Computed values

Within r2SCAN meta-GGA, CuMnO2 [P-1] (-1% uniaxial strain along [100]) is found to have a magnetic moment per atom of 0.00 Bohr magnetons per atom.

Within r2SCAN meta-GGA, Ta5WCr4 [P4/mmm] is found to have a bulk elastic modulus of 234 GPa.

Within r2SCAN+D3(BJ), SnGa$_4$Sb$_2$Te [Fmm2] (biaxial ε$_∥$ = +1.6%, (001) plane) is found to have a strain energy of 3.523 meV atom⁻¹ and an average in-plane stress (tensile positive) of 1.160 GPa.

Within GGA-PBEsol, Mn5Pd [P-3m1] (on the lattice of Co5Pd) (remark: doubtful) is found to have a computed E$_g$ of 0.00 eV.

Within HSE06 hybrid DFT, Al$_3$Co$_2$W$_3$ [P-62m] is found to have a C33 of 479.1 GPa, a C44 of 95.66 GPa, a ν$_H$ of 0.344, a polycrystalline longitudinal sound velocity of 5.353 km s⁻¹, a S-wave velocity of the polycrystalline material of 2.611 km s⁻¹ and a θ$_D$ from elastic constants of 361.2 K.

Within r2SCAN meta-GGA, Au$_3$Ag$_3$La$_2$Sr [P-62m] is found to have a heat of formation of -0.60 eV per atom.

F [R-3m] (at 4 GPa) was studied in DFT-LDA, where its volume equals 9.9 A^3/atom.

SiAs [Pnnm] (8 GPa) was studied in DFT-LDA, where its DOS within ~0.2 eV of E$_F$ equals 0.218 states/eV per atom.

Within r2SCAN meta-GGA, HfTi2Si3 [C2/c] is found to have a ρ of 6.387 g/cm³, an average nearest-neighbour interatomic distance of 2.485 Å, a unit-cell edge length a of 8.113 Å, a cell length b of 9.516 Å, a cell parameter along the c axis of 5.115 Å and a β (conventional cell) of 109.2 °.

Within EAM (force field), ordered Zr$_{0.5}$Ti$_{0.5}$Ta$_6$W [Fm-3] (uniaxially strained by +2% along [110]) is found to have a volume of 18.7 A^3/atom.

CuPt$_2$Co$_3$ [C2/m] (biaxial ε$_∥$ = -2.25%, (001) plane) was studied in r2SCAN meta-GGA, where its longest Pt–neighbour distance in the first coordination sphere equals 2.839 Å and its relative change in the (001) interplanar spacing equals 2.610 %.

IrPdSi$_2$ [P4mm] was studied in DFT-LDA (remark: without LO-TO splitting), where its highest optical phonon frequency at Γ equals 380 1/cm.